Computed values

| Compound | Space group | Case | Method | Remark | Highest optical phonon frequency at Γ [1/cm] |
|---|---|---|---|---|---|
| Be4ZnTe5 | I-4m2, No. 119 | - | PET-OMat-S+D3(BJ) (machine-learned potential) | without LO-TO splitting | 535 |
| B2 HfRu | Pm-3m, No. 221 | uniaxially strained by +3% along [111], zero transverse strain | DFT-PBEsol | without LO-TO splitting | 164 |
| LiLuRhSb | F-43m | - | DFT-PBEsol | without LO-TO splitting | 353 |
| C16H10CdN4O2 | P-1, No. 2 | - | rVV10 | without LO-TO splitting | 3119 |